1. NaGeN (P63mc), (10-10) surface: r²SCAN surface energy per unit area 1.0 J/m²
2. GaAuI4 (P2/c): G₀W₀@r²SCAN offset of the lowest direct bandgap above the fundamental bandgap in one-shot GW before excitonic corrections 0.00 eV
3. sapphire (aluminium oxide): r²SCAN+rVV10 volumetric mass density 4.00 g/cm3, energy relative to competing phases -320 meV per atom, E_coh per atom 6.58 eV/atom; vs experiment: density = 3.98 g/cm³ (corundum), cohesive energy = 6.326 eV per atom (α, 0 K, from formation enthalpies)
4. CaAs2O6 (P-31m): HSE theoretical band gap 5.7 eV
5. dilithium cyanamide (I4/mmm), start: r²SCAN: G₀W₀@r²SCAN lowest direct QP gap from one-shot GW starting from r2SCAN 6.38 eV, r2SCAN-based G0W0 direct–fundamental gap difference 0.00 eV
6. MnCd3Te4 (Pmm2): HSE theoretical direct band gap 2.01 eV, theoretical band gap including spin-orbit coupling 1.80 eV
7. yttrium nickelate (Pnma): r²SCAN volumetric mass density 6.18 g/cm3, energy relative to competing phases -52 meV per atom
8. Mn12Ge5 (I4/m): r²SCAN volume 16 A^3/atom
9. CrBiTeO6(0001) slab (P-31c): r²SCAN (remark: may be polar) surface energy per unit area 1.5 J/m²
10. Rh3Ti (Pm-3m): r²SCAN ΔEf -0.7 eV/atom
11. Pd2SeI2 (I4_1/amd): DD-r²SCANH with spin-orbit coupling DD-r²SCANH Eg(min. direct) − Eg(fundamental) 0.27 eV
12. CuC6H10O4N2·2H2O (P2_1): r²SCAN+rVV10 volumetric mass density 1.93 g/cm3, energy relative to competing phases 139 meV per atom, E_coh per atom 4.37 eV/atom
13. AgLi3Se2 (Ibam): r²SCAN B0 34 GPa
14. Sr2SnO4 (P42/ncm): HSE ΔEf -2.4 eV/atom
15. MnHf (Pm-3m): PBEsol+DMFT at 600 K with a fixed double counting, paramagnetic paramagnetic DMFT band gap 0.0 eV, DFT+DMFT mass enhancement factor 2.00, DMFT Sommerfeld coefficient Cel/T per formula unit 18.2 mJ/(mol K²), largest equal-time local moment along one axis in DMFT 2.27 μ_B, maximum persistent local moment μ_loc (one Cartesian component, paramagnetic DMFT) 1.20 μ_B
16. PtTc3 (P6_3/mmc): r²SCAN volume 14 A^3/atom